First-principles data

| Formula | Space group | Case | Theory | Remark | Result |
|---|---|---|---|---|---|
| ordered Hf₀.₅Zr₀.₅O₂ | Pc | silver interstitial migration, an ordered alloy, path: the lowest for long-range travel along one line, charge +1 | HSE | a rival form or path lies close; not checked against measurements | migration volume (positive if pressure raises the barrier) 3.5 Å³; slope of the migration barrier with tensile biaxial strain in the (001) plane -131 meV/%; slope of the migration barrier with tensile strain under uniaxial stress along [100] -95 meV/% |
| Mo–Hg pair (neutral atoms, isolated) | - | lowest-energy electronic solution found, vs. two non-interacting atoms | scalar-relativistic PBE0 | not checked against measurements | interaction energy (2.6 Å apart) 0.022 eV; interaction energy (2.8 Å apart) -0.196 eV |
| TMS-functionalized α-cristobalite SiO₂(101) with 2.4 O-TMS and 2.4 OH per nm² | - | surface C atom (bonded to 3 H and Si; level with the surface's top heavy atom; one of 4 alike) | HSE06 ΔSCF on r2SCAN+rVV10 geometries | its lab check passed, but had no case like this; one of several forms of this termination | core-level C 1s binding energy (from the vacuum level, calibrated to one measured line) 289.02 eV |
| Al | Fm3̄m | Al-site Y at the (111) ISF | r2SCAN (VASP) | - | Bader charge of Y (on the site nearest the fault plane) 1.2 e; shortest Y-Al distance (on the site nearest the fault plane) 2.915 Å; displacement of Y off its site (on the site nearest the fault plane) 0.10 Å; Bader charge of Y (far from the fault) 1.2 e; shortest Y-Al distance (far from the fault) 2.920 Å; displacement of Y off its site (far from the fault) 0.00 Å |
| Hf(OMe)4 adsorbed on amorphous HfO2 with 6.7 OH per nm² | - | molecular adsorbate, areal density 0.84 nm⁻² | r2SCAN+rVV10 | one small patch, and a learned potential made the glass | net Bader charge on the adsorbate -0.02 e; vacuum level shift on adsorption -0.15 eV |
| rutile-phase TiO₂ | - | (101) film strained 25% of the way to the lattice of IrO2, space group P21/c, the ideal rutile cell's axes | r2SCAN+rVV10 | not checked against measurements | lattice constant a 4.595 Å; lattice constant b 4.556 Å; lattice constant c 2.953 Å; volume per formula unit 30.91 Å³; largest deviation of a cell angle from 90° 0.1 degrees |
| splitting of chemisorbed CH₃Cl into adsorbed CH₃ and a chlorine adatom on Si-terminated MoSi₂(112) with the tetragonal structure | - | - | RPBE//rev-vdW-DF2 | not checked against measurements | reaction energy (each species adsorbed separately) -2.37 eV |
| zinc-blende AlAs | - | oxygen interstitial, most stable configuration on the diffusion path | r²SCAN | a rival form or path lies close; not checked against measurements | relaxation volume (charge 0) 12.9 Å³ |